Simulation summary

compound & space group & functional & computed E$_{g}$ [eV] & measured \\
\hline
orthorhombic Ca$_{5}$Ge$_{2}$As$_{6}$ & Pbam & HSE06 & 0.45 & - \\
double perovskite Sr$_{2}$LaBiO$_{6}$ & - & an optimally tuned hybrid with spin-orbit coupling & 4.09 & - \\
hexagonal tungsten diselenide (WSe$_{2}$) & P6$_{3}$/mmc & HSE06+D3 & 1.21 & band gap = 1.2 eV (indirect) \\
trigonal PbBi$_{8}$Ge$_{7}$Se$_{20}$ & P3m1 & r²SCAN+rVV10 & 0.67 & - \\
orthorhombic LiBiMgO$_{4}$ & Imma & HSE06 & 2.30 & - \\
orthorhombic MgTa$_{2}$N$_{4}$ & Cmcm & r²SCAN & 0.78 & - \\
cubic La$_{31}$Y & Pm$\bar{3}$m & r²SCAN & 0.00 & - \\
La4N3 & R-3m & rev-vdW-DF2 & 0.00 & - \\